Computed values

| crystal | symmetry | system | functional | result |
|---|---|---|---|---|
| MgNiRuGa | No. 47 | - | DFT (r2SCAN) | bare intraband plasma frequency ħω_p 4.93 eV; minimum principal-axis bare plasma energy ħω_p,min 3.97 eV; energy of the lowest-lying plasmon 17.54 eV; localised surface plasmon Q factor (−ε1/ε2) for 633 nm light 0.07; solar absorptance of an opaque sample 42 %; T_lum (film thickness 10 nm) 24 % |
| ZrVB3 | No. 63 | - | DFT (r2SCAN) | mean atomic volume 9.8 Å3/atom |
| Au4SnBi2Sb | I4/mmm | - | r2SCAN+rVV10 | ħω_p 7.98 eV; rms band velocity at the Fermi level 12.0 ×10⁵ m/s; ρ0λ product 9.79 ×10⁻¹⁶ Ω m²; minimum plasma frequency 6.76 eV; maximum plasma frequency 8.52 eV; electrical resistivity times electron mean free path (ρ·λ) for transport along the best axis 8.65 ×10⁻¹⁶ Ω m² |
| MgIn3Sn2 | Cmmm | - | DFT (r2SCAN) | volume-normalized absorption cross section of a small nanosphere in water (400–700 nm) 4.5 μm²/μm³; volume-normalized absorption cross section of a small nanosphere in water (700–1350 nm) 1.2 μm²/μm³ |
| zinc-blende InSb | F-43m | - | r2SCAN+rVV10 | energy separation between the two highest valence bands 0.00 eV |
| α-chromium(III) oxyhydroxide | No. 160 | - | r2SCAN+U+rVV10 | absolute value of the nuclear quadrupole coupling constant of hydrogen 0.101 MHz; highest zero-field quadrupole resonance frequency of the H nuclei 0.076 MHz |
| Y5Pd4Al | No. 123 | - | DFT (r2SCAN) | bandwidth of hyperbolic dispersion 0.00 eV; mean ε2 over 800–2500 nm (interband only, no Drude term) 28 |
| Ba3CaTe4 | No. 13 | - | r2SCAN+rVV10 | band gap pressure coefficient -63.8 meV/GPa; calculated band gap volume deformation potential 2.18 eV; calculated volume deformation potential of the minimum direct band gap 2.18 eV; bulk modulus −V(∂P/∂V) 34.2 GPa |
| C6H6N2S | No. 14 | - | r2SCAN+rVV10 | band gap pressure coefficient 9.0 meV/GPa; calculated band gap volume deformation potential -0.11 eV; calculated volume deformation potential of the minimum direct band gap 0.06 eV; bulk modulus −V(∂P/∂V) 12.5 GPa |
| SrPt2Zn2 | I4/mmm | - | DFT (r2SCAN) | volume-normalized absorption cross section of a small nanosphere in water (400–700 nm) 17 μm²/μm³; volume-normalized absorption cross section of a small nanosphere in water (700–1350 nm) 8.6 μm²/μm³ |
| Sc6RhAl5 | No. 65 | - | DFT (r2SCAN) | volume-normalized absorption cross section of a small nanosphere in water (400–700 nm) 15 μm²/μm³; volume-normalized absorption cross section of a small nanosphere in water (700–1350 nm) 4.0 μm²/μm³ |
| Sr6ZnNb2O12 | No. 12 | - | DFT (r2SCAN) | m*_DOS (electrons) 2.7 m_0; effective density of states for electrons at room temperature 1.1e+20 cm^-3; CB1–CB2 separation 0.32 eV; hole effective mass 3.1 m_0; hole DOS effective mass 3.0 m_0; valence band effective density of states Nv at room temperature 1.3e+20 cm^-3 |
| Pd2RhO6 | No. 136 | - | DFT (r2SCAN) | mean atomic volume 10.6 Å3/atom |
| Pt3ZnB | No. 12 | - | DFT (r2SCAN) | spectral reflectance R(λ) at 450 nm 50 %; spectral reflectance R(λ) at 550 nm 55 %; spectral reflectance R(λ) at 633 nm 60 %; spectral reflectance R(λ) at 650 nm 61 % |
| NiRh6Al5 | No. 65 | - | DFT (r2SCAN) | stiffness matrix element C44 126 GPa; stiffness matrix element C55 126 GPa; stiffness matrix element C66 94.0 GPa |
| MgNi3Zn4 | P4/mmm | - | DFT (r2SCAN) | spectral reflectance R(λ) at 450 nm 46 %; spectral reflectance R(λ) at 550 nm 44 %; spectral reflectance R(λ) at 633 nm 52 %; spectral reflectance R(λ) at 650 nm 54 % |
| NiRh2Sn6 | No. 14 | - | DFT (r2SCAN) | average atomic basin volume of nickel from Bader analysis 14.2 Å³; average atomic basin volume of rhodium from Bader analysis 20.1 Å³; average atomic basin volume of tin from Bader analysis 21.5 Å³ |
| Sr3SbBO3 | No. 194 | - | r2SCAN shifted to the HSE06 gap | n⊥c (λ = 589 nm) 2.41; refractive index at 589 nm for light polarized along c 2.35 |
| CaAgF6 | No. 2 | - | DFT (r2SCAN) | bulk elastic modulus 44 GPa |
| Y2Cu2Zn | No. 127 | - | DFT (r2SCAN) | first-neighbor distance r(Cu–Cu) 2.46 Å; minimum Y–Cu interatomic distance 2.80 Å; minimum Cu–Zn interatomic distance 2.90 Å |
| NaPr2IrO6 | No. 14 | - | DFT (r2SCAN) | energy offset ΔE to the next same-spin valence band 0.00 eV |
| A15 V3Pt | Pm-3n | - | DFT (r2SCAN) | modulus of rigidity 113 GPa; Young's modulus E 287 GPa; Poisson's ratio σ 0.27; mass per unit volume 10.5 g/cm^3; bulk modulus −V(∂P/∂V) 212 GPa; elastic anisotropy index Aᵁ 0.26 |
| Co8Si | No. 139 | - | DFT (r2SCAN) | bare intraband plasma frequency ħω_p 5.35 eV; minimum principal-axis bare plasma energy ħω_p,min 5.09 eV; energy of the lowest-lying plasmon 15.19 eV; localised surface plasmon Q factor (−ε1/ε2) for 633 nm light 0.43; solar absorptance of an opaque sample 31 %; T_lum (film thickness 10 nm) 20 % |
| PdAu4In2 | No. 65 | - | DFT (r2SCAN) | modulus of rigidity 24.9 GPa; Young's modulus E 69.8 GPa; Poisson's ratio σ 0.40; mass per unit volume 13.8 g/cm^3; bulk modulus −V(∂P/∂V) 117 GPa; elastic anisotropy index Aᵁ 0.43 |
| Ti5Ru4Au | No. 123 | - | DFT (r2SCAN) | average QTAIM charge of Ti 1.44 e; average QTAIM charge of Ru -1.48 e; average QTAIM charge of Au -1.27 e |
| C33H24N4 | P1 | - | r2SCAN+rVV10 | calculated smallest direct band-gap energy Eg,dir 2.41 eV |
| KLiSn2Cl6 | No. 1 | 119Sn nuclear gamma resonance (NGR) spectrum | r2SCAN+rVV10 | average Mössbauer isomer shift (IS) referenced to CaSnO3 or SnO2 3.64 mm/s |
| V5Mo3 | No. 65 | - | DFT (r2SCAN) | bulk elastic modulus 222 GPa |
| Sr3CdIrO6 | No. 167 | - | DFT (r2SCAN) | bulk elastic modulus 116 GPa |
| Na2Zn3F8 | C2/m | - | DFT (r2SCAN) | m*_DOS (electrons) 0.55 m_0; effective density of states for electrons at room temperature 1e+19 cm^-3; CB1–CB2 separation 4.23 eV; hole effective mass 6.7 m_0; hole DOS effective mass 6.9 m_0; valence band effective density of states Nv at room temperature 4.5e+20 cm^-3 |
| Cu2InAlSe3S | P1 | - | r2SCAN+SOC | valence-band spin-orbit splitting ΔSO 0.070 eV; magnitude of the valence-band spin splitting 0.00 meV; linear-in-k valence-band spin-splitting parameter 0.20 eV Å; conduction-band spin splitting 0.00 meV; CB spin-splitting coefficient α 0.17 eV Å |
| ZrTiFe2 | No. 123 | - | DFT (r2SCAN) | real part of the dielectric function at 633 nm 3.1; imaginary part of the relative permittivity at 633 nm 19 |